Computed values

1. CaMg₃Si₂ (Pn-3m, No. 224): DFT (PBEsol) bulk modulus B 49 GPa
2. ordered Sr₀.₅Ca₀.₅Cd₂Se₃ (C2, No. 5): DFT (PBEsol) bulk modulus B 60 GPa
3. CsLuO₂ (P6₃/mmc, No. 194): DFT (PBEsol) bulk modulus B 92 GPa
4. TaCu (P-6m2, No. 187): hybrid DFT (HSE06) bulk modulus B 159 GPa